Within hybrid DFT (HSE06), Cd6TiO8 (Fm-3m) (at 2 GPa) is found to have a calculated min. direct gap of 1.682 eV and a directionally averaged hole effective mass (harmonic mean) of 0.834 m_e. Within vdW-DF-cx, CuAl3P2Se2 (P-4m2) is found to have a V/N of 21.5 A^3/atom. Within DFT-PBEsol, MnCoZn2 (I4/mmm) (under an applied pressure of 3 GPa) is found to have a net magnetization of 1.08 μ_B/atom. Sr2UNiO6 (Fm-3m) was studied in EV93 (remark: doubtful), where its directionally averaged hole effective mass (harmonic mean) equals 2.023 m_e.